Crystal; Space group; Case; Method; Average lateral strain [%]
rhombohedral barium metatitanate; -; -0.5% uniaxial strain along [0001]; PBE; 0.044
TaNbTiN3; P-6m2; -1% uniaxial strain along [11-20]; PBE; 0.225
tetragonal neodymium copper oxide (Nd2CuO4); No. 139; +0.75% uniaxial strain along [001]; LDA; -0.119
Mg2ZnO3; P-3m1; +2% uniaxial strain along [0001]; PBE; -0.374